[r2SCAN+D3(BJ)-ATM] BiMg5 (10-10) [#155], 4.8 Å thick film: work function = 3.6 eV
[N12] LuF3 [#221], neutral missing lutetium atom, 32-atom simulation cell, Lu-rich chemical potentials (remark: doubtful: it includes the strain energy of another functional's geometry): formation energy = 20.2 eV
[HISS] Ra2GeO4 [#139]: calculated smallest direct gap = 5.008 eV, hole mass (harmonic mean over directions) = 1.252 m_e
[SCAN+rVV10] AgAlGeS4 [I-4], neutral Ge vacancy, 35-atom cell: calculated widest gap near the Fermi level = 2.193 eV, calculated gap between filled and empty levels = 2.193 eV
[DFT (r2SCAN)] Ca7Pd2Au2 [Imm2], (010) surface, 22.9 Å film: mean distance to the nearest neighbour = 2.954 Å, distance between the film's outermost nuclei = 21.61 Å, shortest distance between two atoms = 2.792 Å
[r2SCAN+rVV10] VZr4CN4 (110) [#107], 6.8 Å thick film: work function = 2.6 eV
[DFT (r2SCAN)] GaCu2NiSc4 (11-20) [#166], 6.8 Å thick film: density of states within about 0.2 eV of the Fermi level = 0.769 states/eV per atom
[SOGGA] ZnRhRuTi [#99], neutral zinc antisite on the ruthenium site, 32-site supercell, all Δμ = 0 relative to the elemental phases (remark: doubtful: it includes the strain energy of another functional's geometry): formation energy = -0.1 eV
[DFT (r2SCAN)] BiScSr2O6 (010) [#14], 5.8 Å thick film: ionization potential = 5.3 eV
[HISS] NiCoTiZrGe2 [#6]: density of states within about 0.4 eV of the Fermi level = 0.377 states/eV per atom, energy of mixing from Zr2CoNiGe2 and Ti2CoNiGe2 in the Pmc21 structure = 19.54 meV/atom
[hybrid DFT (HSE06)] NaGeBiTe3 [P3m1], (11-20) surface, 4.3 Å film: ionization potential = 5.0 eV
[hybrid DFT (HSE06)] MnCs3F7 [#127], strontium substituting for cesium (10-fold site), site fraction 1/12: calculated widest gap near the Fermi level = 2.623 eV, calculated gap between filled and empty levels = 0.131 eV, net spin moment of the cell = 13 μB, largest spin moment on one atom = 3.101 μB